First-principles data

Task: estimate the r2SCAN+rVV10 result for the etch step *Ga + *OH + HF(g) + HF(g) → *Ga-F + HF(g) + H2O(g) (HF turning OH into H2O, with a second HF as the proton's relay) on beta-Ga₂O₃(010) bearing 5.8 terminal OH/nm² and 5.8 bridging OH/nm² (periodic slab with a lateral area of 1.37 nm²) (remark: not checked against measurements; a higher saddle may lie on the way; the saddle covers only a later part of the step; the saddle covers only part of the step).
Answer: backward barrier from the surface-bound products 0.46 eV

Task: estimate the r2SCAN+rVV10 result for the reaction Si-N + H2 → Si-H + H-N of one molecule with one Si-N bond in Hf₂Si₂O₅N₂ (amorphous) (at one 1.71 Å bond picked for a low transition state, with the attacked Si bonded to 2 O and 2 N, and the leaving N to 1 Si and 3 Hf at angles of 84°, 123° and 134° to the bond, before the molecule comes) (remark: a learned potential made the glass).
Answer: QTAIM charge of the attacked Si center 3.17 e and Bader effective charge of the departing N atom -1.94 e

Q: What does RPBE on r2SCAN geometries give for vacancy-mediated migration of Ir in RhAl (rhodium aluminide) in Pm3̄m, cubic (solute Ir substituted for Al plus an Al vacancy as the starting pair, whose minimum-energy configuration has Ir on the Rh site, rich conditions bounded by the pure elements or by vacancies forming spontaneously, ignoring competing phases) (remark: the same calculation in r2SCAN missed its lab check; an upper bound; diffusion in real samples may be far faster)?
A: The Ea for diffusion, equilibrium cv, Rh-rich is 1.86 eV and the Ea for diffusion, equilibrium cv, Al-rich is 3.44 eV.

Task: estimate the HSE06 on r2SCAN+rVV10 geometries result for non-polar orthorhombic (Pbcn) HfO2 with Se on 3.12% of the anion sites (no external stress, supercell composition Hf₃₂O₆₂Se₂) (remark: not checked against measurements).
Answer: relative energy with respect to the ferroelectric Pca2_1 phase -53.3 meV per formula unit

Task: estimate the harmonic transition-state theory on r2SCAN+rVV10//rev-vdW-DF2 result for the reaction Ru(C2H5)Cp(CO)2* + O* → Ru(C2H5)Cp(CO)* + CO2* on Ru(10-11) (remark: the same calculation in rev-vdW-DF2 missed its lab check on barriers; the saddle is only one stage's, and another may be higher; the barrier may be far too high, as the path may not begin at the reactant's lowest pose; DFT didn't follow the whole path).
Answer: log10 of the forward rate constant in s⁻¹ at 200 °C, per site at unit coverages -6.0, log10 of the forward rate constant in s⁻¹ at 300 °C, per site at unit coverages -2.7 and log10 of the forward rate constant in s⁻¹ at 400 °C, per site at unit coverages -0.4

Task: estimate the HSE06 ΔSCF on r2SCAN+rVV10 geometries result for an O atom (bonded to H and C, and to Ti of the surface; donating an H bond to F) of intact adsorbed MeOH on fluorinated rutile TiO2(110), with 5.2 terminal F and 5.2 bridging F per nm² (coverage 0.87 per nm²) (remark: its lab check passed, but had no case like this; one of several forms of this termination; the surface is metastable, as it has a lower form).
Answer: O 1s core ionization energy (relative to the vacuum level of the surface with no adsorbate, calibrated using one experimental peak) 539.73 eV and ΔBE(O 1s) vs. the substrate peak 2.50 eV

Task: estimate the rev-vdW-DF2 result for the band of the bend of OH bonded to two Hf (the 4th highest in wavenumber of 4 such; one mode per cell) at the reacting site after the step O-H* + Si(nPr)Cl3 → O-Si(nPr)Cl2* + HCl on hydroxylated m-HfO₂(1̄11) with 2.3 terminal and 2.3 bridging OH groups per nm² (lateral cell size 1.3 nm²) (remark: such values missed their lab check in r2SCAN+rVV10; the product may have lower forms).
Answer: harmonic frequency 773 cm⁻¹

Task: estimate the HSE result for the Sc(Si)-Si(C) complex in 4H-carborundum in P6₃mc, hexagonal (4H polytype, charge 0, spin 1/2, on the quasi-cubic site of C and the quasi-cubic site of Si, about C3v symmetry, nucleus: Si with 4 C at 1.90 Å, 3.22 Å from the atom with the most spin) (remark: the isotropic part lacks core polarization).
Answer: ²⁹Si a_iso -25.9 MHz and ²⁹Si dipolar hyperfine coupling T (A∥ = a_iso + 2T) -0.37 MHz

Q: What does transition-state theory on rev-vdW-DF2//r2SCAN+rVV10 give for the reaction O-Ge(OEt)3* + H2O → O-Ge(OH)(OEt)2* + EtOH (co-reactant's ligand exchange; following O-H* + Ge(OEt)4 → O-Ge(OEt)3* + EtOH; the grafted Ge is bonded to one O of the surface) on SiO₂(101) (α-cristobalite, 4.9 single silanols/nm²) (periodic cell with a 1.63 nm² cross section) (remark: r2SCAN+rVV10 missed its lab check on barriers; a higher saddle may lie on the way; the products lie above the transition state)?
A: The common logarithm of the rate coefficient in s⁻¹ for reaction from the adsorbed state at T = 300 °C is 5.1 and the common logarithm of the rate coefficient in s⁻¹ for reaction from the adsorbed state at T = 400 °C is 6.0.

Task: estimate the rev-vdW-DF2 result for an ordered monolayer of the thiol C18H38S (R-SH → RS* + H*, R = octadecyl, H* on a surface anion) on adsorbate-free α-Al₂O₃(11̄02) (Γ = 2.74 molecules nm⁻², 2/cell) (remark: not checked against measurements).
Answer: energy change per molecule on reaction of the gas with the uncoated surface (negative if energy is released) -2.78 eV and energy change per unit area on reaction of the gas with the uncoated surface (negative if energy is released) -7.6 eV/nm²

Q: What does HISS give for a complex of one oxygen vacancy and 2 fluorine atoms near the interface of amorphous SiO₂ with the β-Ga₂O₃(2̄01) substrate (1.0 Å deep, β-Ga₂O₃ side of interface 1) (remark: one site in one model; not checked against measurements)?
A: The passivation energy gain relative to 2 free F atoms (positive = bound), for charge +1 both with and without the added atoms is 8.72 eV, the passivation energy gain relative to 2 free F atoms (positive = bound), for charge 0 both with and without the added atoms is 11.42 eV, the binding energy (positive if bound) relative to 2 free F atoms (Fermi level at the VBM of β-Ga2O3) is 4.04 eV, the binding energy (positive if bound) relative to 2 free F atoms (Fermi level at mid-gap of β-Ga2O3) is 7.88 eV and the binding energy (positive if bound) relative to 2 free F atoms (Fermi level at the CBM of β-Ga2O3) is 11.42 eV.

Task: estimate the GGA-PBEsol result for wurtzite AlN with In on 8.33% of the cation sites and La on 8.33% of the cation sites (stress-free, one quasi-random Al40In4La4N48 cell, uniform polarization reversal through the layered hexagonal structure) (remark: not checked against measurements).
Answer: energy barrier to polarisation reversal, ΔEb 266.5 meV per formula unit, ΔE(reversed − initial), same dopant site occupancy 4.2 meV per formula unit and spontaneous polarization Ps (half the switched charge along c) 124.3 μC/cm²

Q: What does r²SCAN give for ZnS (zinc monosulfide) in P6₃mc, hexagonal (WZ, [0001] tension, other σij = 0)?
A: The volumetric strain at a tensile strain of 13.3% is 9.1 % and the volumetric strain at a tensile strain of 15% is 11.1 %.

Q: What does HSE06 on r2SCAN geometries give for a Zn atom (bonded to 5 O; 3.77 Å from the defect) at an O vacancy with one H 3.7 Å away (charge +1; as H on metal; the missing O was bonded to 3 In and 1 Zn; the metals nearest to the vacant site are Zn at 1.6 Å, In at 2.1 Å, In at 2.6 Å, Zn at 3.0 Å and In at 3.0 Å) in In-Ga-Zn oxide (amorphous, 5:1:3 metal atomic ratio) (remark: such values missed their lab check; a learned potential made the glass)?
A: The ⁶⁷Zn quadrupolar coupling constant C_Q is 17.1 MHz.

Task: estimate the r²SCAN result for polar orthorhombic (Pca21) HfO2 with Sr on 6.25% of the cation sites and Mo on 6.25% of the cation sites (stress-free, one quasi-random Hf28Sr2Mo2O64 cell) (remark: not checked against measurements).
Answer: unit-cell edge length a 5.276 Å, unit-cell dimension along the b axis 5.065 Å and lattice parameter c 5.094 Å

Q: What does r2SCAN+rVV10//rev-vdW-DF2 give for the sublimation Zn2(C9H18NO)2(Et)2(s) → Zn2(C9H18NO)2(Et)2(g) (C9H18NO has SMILES CC1(C)CCCC(C)(C)N1[O-]) (molecular crystal, P1̄ symmetry, 1 formula unit per primitive cell, ordered stand-in for a disordered structure) (remark: the same calculation in rev-vdW-DF2 missed its lab check on differences between like compounds)?
A: The static-lattice sublimation energy is 148.7 kJ/mol and the heat of sublimation at 298 K is 145.4 kJ/mol.